DFT results

Within r²SCAN, orthorhombic ScSiO₂N (Pna2₁) is found to have an enthalpy of formation of -2.56 eV per atom.
triclinic NbTeF₂ (P1̄) was studied in r²SCAN+rVV10, where its enthalpy of formation equals -2.21 eV per atom.
monoclinic Ba₃Ni₂O₅ (C2) was studied in r²SCAN+U, where its enthalpy of formation equals -2.11 eV per atom.
Within r²SCAN+rVV10, monoclinic Cu₂CTe₃ (P2₁/m) is found to have an enthalpy of formation of -0.01 eV per atom.
rhombohedral Na₃PbS (R3̄m) was studied in r²SCAN+rVV10, where its enthalpy of formation equals -0.82 eV per atom.
Within r²SCAN, Ta2Ru (I4/mmm) (no spin) is found to have an enthalpy of formation of -0.34 eV per atom.
Within r²SCAN, CrRhPt2 (P4/mmm) is found to have an enthalpy of formation of -0.29 eV per atom.
Within r²SCAN+rVV10, monoclinic Sn₂Nb₂O₅ (P2₁/c) is found to have an enthalpy of formation of -2.22 eV per atom.
Within r²SCAN+U, orthorhombic FePdF₄ (Cmmm) is found to have an enthalpy of formation of -1.97 eV per atom.
Within r²SCAN, tetragonal W₃Ge₂ (P4/mmm) is found to have an enthalpy of formation of 0.10 eV per atom.
rhombohedral La₂V₅Sb₃ (R3m) was studied in r²SCAN+rVV10, where its enthalpy of formation equals -0.68 eV per atom.
Within r²SCAN, orthorhombic ZrMo₂N₄ (Immm) is found to have an enthalpy of formation of -0.83 eV per atom.
orthorhombic ZrMnSi (Pnma) was studied in GGA-PBEsol, where its enthalpy of formation equals -0.72 eV per atom.
Within r²SCAN, triclinic La₂Fe₂GaGe₂Si (P1) is found to have an enthalpy of formation of -0.60 eV per atom.
triclinic Bi₂PdHfO₆ (P1) was studied in r²SCAN+rVV10, where its enthalpy of formation equals -1.88 eV per atom.
orthorhombic ScMn₃Si (Cmcm) was studied in r²SCAN, where its enthalpy of formation equals -0.21 eV per atom.